First-principles data

Formula  Symmetry  Case  Theory  Remark  Surface formation energy [J m⁻²]
Pt3 Rh1(110)  #123  d_slab = 7.8 Å  MACE-MPA-0 (machine-learned potential)  -  2.04
CuGaAl  P4/nmm  (100) surface, 4.1 Å film  SevenNet-0 (machine-learned potential)  -  0.83
ScCoH3  Cmcm  (100) surface, 3.4 Å film  DFT (PBEsol)  -  1.56
F6 Lu1 Rb3(010)  #12  d_slab = 9.9 Å  hybrid DFT (HSE06)  -  0.29
C1 N5 Nb2 Ti4(100)  #12  d_slab = 4.5 Å  HSEsol  doubtful: it includes the strain energy of another functional's geometry  2.97
Ba2 In4 Ir1 Pd1(110)  #38  d_slab = 9.8 Å  DFT (r2SCAN)  -  0.90
Cu1 Pt2 Y1(100)  #139  d_slab = 10.2 Å  MS-PBEl  doubtful: it includes the strain energy of another functional's geometry  1.56
B2 C1 S3 Zr6(100)  #12  d_slab = 22.5 Å  hybrid DFT (HSE06)  doubtful: it includes the strain energy of another functional's geometry  1.29
HfNiSi2  P4/nmm  (100) surface, 7.3 Å film  DFT (r2SCAN)  -  2.00
F3 In1 Mn1(100)  #12  d_slab = 21.6 Å  LDA+U  not the ground state; doubtful: it includes the strain energy of another functional's geometry  0.40
Sc4Ru3Ga  R-3m  (10-10) surface, 5.2 Å film  DFT (PBEsol)  -  2.03
Mg6InGa5  C2/m  (010) surface, 12.9 Å film  DFT-LDA  doubtful: it includes the strain energy of another functional's geometry  0.89
Fe3Ge  Fm-3m  (110) surface, 8.0 Å film  DFT (r2SCAN)  doubtful: it includes the strain energy of another functional's geometry  1.69
Au8 Rh1(110)  #139  d_slab = 12.1 Å  DFT (PBEsol)  -  1.23
C1 Hf2 N2 Nb1(110)  #107  d_slab = 11.2 Å  r2SCAN+D3(BJ)-ATM+SOC  doubtful: it includes the strain energy of another functional's geometry  1.83
Ba2 Cu1 Zn1(11-20)  #160  d_slab = 8.9 Å  DFT (PBEsol)  -  0.56
Al3 Cu4(11-20)  #160  d_slab = 4.1 Å  BLYP  doubtful: it includes the strain energy of another functional's geometry  0.83
As1 C2 Hf4 In1(11-20)  #187  d_slab = 5.0 Å  hybrid DFT (HSE06)  doubtful: it includes the strain energy of another functional's geometry  2.28
As1 Hg2 K2 Sb1(11-20)  #156  d_slab = 4.7 Å  PET-OMat-S (machine-learned potential)  -  0.22
Ba2 Pt1(11-20)  #166  d_slab = 6.8 Å  TM  doubtful: it includes the strain energy of another functional's geometry  0.59
Pb5 S1 Se2 Te2(001)  #71  d_slab = 11.0 Å  DFT (PBEsol)  -  0.54
As6 La1 Y5(010)  #12  d_slab = 12.3 Å  r2SCAN+SOC  doubtful: it includes the strain energy of another functional's geometry  1.47
Cu1 Pd1 Sc1 Sn1(110)  #216  d_slab = 9.1 Å  PET-MAD-S 1.6 (machine-learned potential)  -  1.28
LaPd4Ge2  P42/mnm  (001) surface, 5.9 Å film  hybrid DFT (HSE06)  doubtful: it includes the strain energy of another functional's geometry  1.34
Mg2 O8 P2 Sr1(10-11)  #147  d_slab = 7.8 Å  HSE12s  doubtful: it includes the strain energy of another functional's geometry  0.48
Hf1 N3 Y2(10-10)  #164  d_slab = 8.6 Å  r2SCAN+SOC  doubtful: it includes the strain energy of another functional's geometry  2.32
Cd5 S1 Se1 Te3(010)  #8  d_slab = 6.7 Å  DFT (r2SCAN)  -  0.32
NbNi2Sn  Fm-3m  (110) surface, 10.8 Å film  DFT-LDA  doubtful: it includes the strain energy of another functional's geometry  1.68
Al1 N6 Sc4 Y1(100)  #12  d_slab = 4.7 Å  HISS  doubtful: it includes the strain energy of another functional's geometry  3.56
Ag2 Mg6 Pt1(10-10)  #164  d_slab = 4.1 Å  PET-OMat-S (machine-learned potential)  -  0.87
Ag1 Mg2 Ni1(110)  #225  d_slab = 11.1 Å  DFT-LDA  doubtful: it includes the strain energy of another functional's geometry  1.21
Cu1 Ge1 Hf1 Si1(100)  #129  d_slab = 11.1 Å  SevenNet-0 (machine-learned potential)  -  1.42